DFT results

Mn3Cr2Ge3O12 (Ia-3d) | r2SCAN+U | mass density 5.16 g/cm3 | energy relative to competing phases 10 meV per atom [experimental value: density 5.197 g/cm³ (garnet, X-ray density)]
orthorhombic Al<sub>2</sub>Mo<sub>3</sub>O<sub>12</sub> | hybrid DFT (HSE06) | calculated E<sub>gap</sub> 5.43 eV